Computed values

Q: What does r²SCAN give for the 197Au Mössbauer spectrum of Ag₄Au₄Sb (No. 139)?
A: The nuclear quadrupole splitting of Au is -0.29 mm/s, the principal EFG component Vzz at the Au site is -2.70 ×10²¹ V/m² and the asymmetry parameter of the electric field gradient at Au is 0.37.

Q: What does r²SCAN give for ordered In₀.₂₅Al₀.₇₅N (No. 8)?
A: The axial thermal expansivity (1/a)(da/dT) at 300 K is 3.4 ppm/°C, the b-axis CTE at 300 K is 3.5 ppm/°C and the c-axis CTE at 300 K is 3.8 ppm/°C.

Task: estimate the r²SCAN result for La2RhCu (P21/m).
Answer: Re εr at 633 nm wavelength -0.48

Task: estimate the r²SCAN result for Ba₂NiPt₄Ge₃ (No. 115).
Answer: asymmetry parameter of the electric field gradient at Ni 0.02

Task: estimate the HSE result for a nitrogen vacancy in melt-quenched amorphous N₀.₅₇₁₄Si₀.₄₂₈₆ (remark: this method failed its lab check in oxides; a learned potential made the glass).
Answer: standard deviation over sites of the +1/0 transition level above the valence band edge 0.37 eV, standard deviation over sites of the 0/-1 transition level above the valence band edge 0.58 eV and standard deviation over sites of the +1/-1 transition level above the valence band edge 0.45 eV

Q: What does r2SCAN with HSE06 band edges give for La on Ba's site in Ba3Te2O9 (P63/mmc) (site 2c at 1/3 2/3 0.25, in the growth that favours it most)?
A: The defect formation energy at the valence band maximum (q = +1) is -1.88 eV and the defect formation energy at the valence band maximum (q = -1) is 5.29 eV.

Task: estimate the r²SCAN result for DyPaMoO6 (P42nm) (remark: 4f levels left out).
Answer: formation energy with SOC -3.210 eV per atom

Q: What does r²SCAN give for ordered Mg₀.₂Cd₀.₈O (No. 82)?
A: The one-dimensional r.m.s. amplitude of vibration of magnesium atoms at 298 K is 0.095 Å, the one-dimensional r.m.s. amplitude of vibration of cadmium atoms at 298 K is 0.111 Å and the one-dimensional r.m.s. amplitude of vibration of oxygen atoms at 298 K is 0.106 Å.

Q: What does r2SCAN+U give for Mn₃AlO₆ (No. 2)?
A: The closest Al–O contact distance is 1.78 Å and the closest Mn–O contact distance is 1.82 Å.

Q: What does HSE06+SOC give for n-type carriers in CaPtGe₂ (No. 71)?
A: The thermoelectric power at 600 K and a carrier density of 1e+18 cm⁻³ is -7 uV/K, the thermoelectric power at 600 K and a carrier density of 1e+19 cm⁻³ is -7 uV/K, the thermoelectric power at 600 K and a carrier density of 1e+20 cm⁻³ is -7 uV/K and the thermoelectric power at 600 K and a carrier density of 1e+21 cm⁻³ is -3 uV/K.

Task: estimate the GW (G₀W₀@r2SCAN) result for Cu2MgSnS4 (I-42m).
Answer: calculated band-gap energy 1.45 eV
When it is measured, the band gap is 1.6 eV.

Task: estimate the r2SCAN+SOC result for Mn₂RuSn (No. 119).
Answer: μ_orb of Sn (spins ∥ c) 0.005 μ_B

Q: What does r²SCAN give for ZnSc₂GeO₆ (No. 146)?
A: The one-dimensional r.m.s. amplitude of vibration of zinc atoms at 298 K is 0.088 Å, the one-dimensional r.m.s. amplitude of vibration of scandium atoms at 298 K is 0.067 Å, the one-dimensional r.m.s. amplitude of vibration of germanium atoms at 298 K is 0.061 Å and the one-dimensional r.m.s. amplitude of vibration of oxygen atoms at 298 K is 0.074 Å.

Task: estimate the r2SCAN+rVV10 and r2SCAN result for BaB2Se4 (Cccm).
Answer: hole polaron effective mass 0.93 m₀

Task: estimate the r2SCAN+SOC result for CoPtGe (No. 11).
Answer: μ_orb of Co (spins ∥ [201]) 0.062 μ_B, μ_orb of Pt (spins ∥ [201]) 0.009 μ_B, μ_orb of Ge (spins ∥ [201]) 0.000 μ_B, cobalt orbital moment m_orb for the [1 0 −0.94] spin direction 0.054 μ_B, platinum orbital moment m_orb for the [1 0 −0.94] spin direction 0.012 μ_B and germanium orbital moment m_orb for the [1 0 −0.94] spin direction 0.002 μ_B

Q: What does optB86b-vdW, Reuss's bound, as under hydrostatic pressure give for alpha-GeTe?
A: The bulk modulus B is 35 GPa.
As measured, it has a bulk modulus of 49.9 GPa.

Task: estimate the r2SCAN+SOC result for Cr₂Rh₃ (No. 139).
Answer: μ_orb of Cr (spins ∥ [1 1̄ 0]) 0.011 μ_B and μ_orb of Cr (spins ∥ c) -0.003 μ_B

Q: What does r2SCAN+rVV10 shifted to the HSE06 gap give for C₂₄H₃₀Fe₄O₁₄ (No. 2)?
A: The direct-transition absorption coefficient α(589 nm) is 5.4 per μm.

Task: estimate the r²SCAN result for Ti2MnCoPt2Ga2 (P-4m2).
Answer: asymmetry parameter of the electric field gradient at Ga 0.11

Task: estimate the r²SCAN result for RbAu(SeO₄)₂ (No. 12).
Answer: principal EFG component Vzz at the Au site -5.32 ×10²¹ V/m² and asymmetry parameter of the electric field gradient at Au 0.25

Task: estimate the r²SCAN result for La3Mg3Ir (Fd-3m).
Answer: principal EFG component Vzz at the Ir site 3.27 ×10²¹ V/m², asymmetry parameter of the electric field gradient at Ir 0.00, absolute value of eQV_zz/h at the iridium nucleus 64.5 MHz and position of the highest-frequency peak in the iridium NQR spectrum 32.2 MHz

Task: estimate the r²SCAN result for Rb₃K₂UO₆ (No. 12).
Answer: closest U–O contact distance 2.07 Å, closest K–O contact distance 2.75 Å and closest Rb–O contact distance 2.77 Å

Task: estimate the r²SCAN result for the 193Ir Mössbauer spectrum of CrIr₃ (No. 194).
Answer: nuclear quadrupole splitting of Ir 0.84 mm/s, principal EFG component Vzz at the Ir site 4.77 ×10²¹ V/m² and asymmetry parameter of the electric field gradient at Ir 0.93

Task: estimate the r²SCAN result for Ca6MgAg (I4/mmm).
Answer: worst-axis ρ0λ 45.0 ×10⁻¹⁶ Ω m²